Calculated properties

orthorhombic Al2 In1 Ir2 Ni1 Ti3 [Amm2, #38], (010) face, d_slab = 18.7 Å by HSE06 hybrid DFT => work function φ 4.30 eV
ScPtGe [Pnma], (001) surface, 14.8 Å film by r²SCAN-L => work function φ 3.44 eV
hexagonal Ge6 Ni6 Ti1 [P6/mmm, #191], (10-11) face, d_slab = 7.5 Å by DFT-LDA => work function φ 4.75 eV
cubic P1 Pd1 Sr1 [P213, #198], (001) face, d_slab = 9.5 Å by r²SCAN+SOC => work function φ 3.52 eV
Ga3 Mg2 Pd2, (001)-cut slab, slab thickness of about 12 Å, surface indexed in the ordered cell by HSE12s => work function φ 4.03 eV
monoclinic Ge2 Ni1 Pt1 [P21/m, #11], (010) face, d_slab = 3.6 Å by r2SCAN meta-GGA => work function φ 5.09 eV
orthorhombic Ni2 Sn1 Y2 [Immm, #71], (010) face, d_slab = 11.1 Å by r²SCAN+rVV10 => work function φ 3.90 eV
orthorhombic Au3 Cu1 Ga2 [Pmmn, #59], (001) face, d_slab = 10.8 Å by DFT (PBEsol) => work function φ 4.56 eV
Ca5Ga [P4/mmm], (110) surface, 10.6 Å film by DFT (PBEsol) => work function φ 2.89 eV
MgRh3In2 [P-3m1], (10-10) surface, 15.5 Å film by HSE03 => work function φ 4.27 eV
TiPt2Al, (110) film, about 8 Å thick, with In for the outermost Al by DFT (PBEsol) => work function φ 4.46 eV
V2MoMn [F-43m], (110) surface, 10.4 Å film by DFT (PBEsol) => work function φ 4.74 eV
ScCuIn [P-62m], (10-10) surface, 19.0 Å film by DFT-LDA => work function φ 3.55 eV
InAlTe3 [R3m], sheet, 1 layer by HSE06+D3(BJ) (remark: doubtful) => work function φ 5.49 eV
tetragonal Cu1 In1 Ni2 [I4/mmm, #139], (100) face, d_slab = 5.8 Å by optB88-vdW => work function φ 4.44 eV
orthorhombic Lu1 O3 V1 [Pnma, #62], (001) face, d_slab = 10.3 Å by DFT (PBEsol) => work function φ 3.23 eV